* Ru4RhPt3 [P4mm], (110) surface, 9.5 Å film: HISS computed bandgap energy 0.00 eV
* AgZn<sub>2</sub>AlSe<sub>4</sub> [I-42m, tetragonal], (100) slab, 14.4-Å-thick slab: hybrid DFT (HSE06) average nearest-neighbour interatomic distance 2.404 Å, film thickness t from the outermost nuclear positions 14.76 Å, minimum distance between any two atoms 2.292 Å
* V<sub>4</sub>CuTe<sub>8</sub> [F-43m, cubic]: DFT-PBEsol (remark: without LO-TO splitting) highest optical phonon frequency at Γ 280 cm^-1
* HfTi<sub>2</sub>MoN<sub>4</sub> [P-3m1, trigonal]: hybrid DFT (HSE06) average DOS within approximately ±0.4 eV of the Fermi level 0.317 states/eV per atom
* IrAl3 [P63/mmc], Pd substituting for Ir, 12.5% Pd: v2-sregTM average DOS within approximately ±0.4 eV of the Fermi level 0.248 states/eV per atom
* Sc<sub>2</sub>As [P4/nmm, tetragonal]: r2SCAN+D3(BJ)-ATM mean atomic volume 19.5 A^3/atom
* Al<sub>4</sub>Zr<sub>2</sub>C<sub>5</sub> [R-3m, rhombohedral], Au atom occupying a Zr lattice site (Au<sub>Zr</sub>), on 1 of 8 sublattice sites: MS1 average DOS within approximately ±0.4 eV of the Fermi level 0.189 states/eV per atom
* MoW3S6 [Pm]: DFT-PBEsol computed bandgap energy 0.00 eV
* HfTiN<sub>2</sub> [I4<sub>1</sub>/amd, tetragonal], (001) slab, 8.7-Å-thick slab: DFT (r2SCAN) surface energy σ 1.62 J m-2
* WSnS2Te2 [Cm], sheet, 1 layer: optB88-vdW (remark: doubtful) workfunction 5.49 eV
* Cu2SnTe3 [Imm2], (010) surface, 6.4 Å film: WC CBM depth below vacuum 4.59 eV
* Ca<sub>2</sub>ScPd<sub>3</sub> [P4/mmm, tetragonal], (110) slab, 9.5-Å-thick slab: r2SCAN+SOC average DOS within approximately ±0.2 eV of the Fermi level 0.429 states/eV per atom
* Y<sub>6</sub>SiS<sub>5</sub> [C2/m, monoclinic]: DFT-PBEsol ΔH<sub>f</sub> -1.97 eV atom⁻¹
* Ag<sub>3</sub>AuSn<sub>4</sub>Sb<sub>4</sub> [P-43m, cubic]: DFT-PBEsol density 8.052 g/cm3, average nearest-neighbour interatomic distance 2.903 Å, a-axis lattice constant 6.737 Å, average distance d<sub>avg</sub> from Ag to the 8 nearest atoms 2.924 Å, average distance d<sub>avg</sub> from Au to the 8 nearest atoms 2.897 Å
* TaMo<sub>4</sub>Se<sub>10</sub> [P1, triclinic], 2D sheet, 2-layer stack: r2SCAN+D3(BJ) cleavage energy E<sub>cl</sub> 0.51 J m-2
* BaAg<sub>3</sub>Sn [I4mm, tetragonal], (100) slab, 5.0-Å-thick slab: hybrid DFT (HSE06) workfunction 3.19 eV